Computed values

Formula & Symmetry & System & Method & Result \\
\hline
copper germanium sulfide & #44 & In-on-Ge substitution, 1 of 5 replaced & HSE06 hybrid DFT & energy of substitution -0.33 eV \\
Ta$_{2}$CrS$_{6}$ & #12 & - & rVV10 & lowest zone-center optical phonon frequency (negative if imaginary) 56.77 1/cm \\